Simulation summary

[LAK on r²SCAN geometries] amorphous InGaZnO4 of low density (5.24 g/cm³), defect-free (remark: such values missed their lab check; a learned potential made the glass): mean size of the quadrupole coupling C_Q of ⁶⁷Zn (highest of 8 quenched samples) = 30.0 MHz, scatter (1σ) of the mean size of the quadrupole coupling C_Q of ⁶⁷Zn (over 8 quenched samples) = 2.2 MHz, mean size of the quadrupole coupling C_Q of ⁷¹Ga (mean over 8 quenched samples) = 15.9 MHz, mean size of the quadrupole coupling C_Q of ⁷¹Ga (lowest of 8 quenched samples) = 13.9 MHz, mean size of the quadrupole coupling C_Q of ⁷¹Ga (highest of 8 quenched samples) = 17.5 MHz, scatter (1σ) of the mean size of the quadrupole coupling C_Q of ⁷¹Ga (over 8 quenched samples) = 1.1 MHz